Formula	Case	Theory	Remark	E_t − E_v (+1/0), a-Si₃N₄ [eV]
O vacancy with added N near the interface of SiO2 on Si3N4	0.2 Å into the a-Si₃N₄ from interface 1	HSE06	one site in one model; one charge is only metastable; the glass itself may hold the carrier; this method missed its lab check	-0.37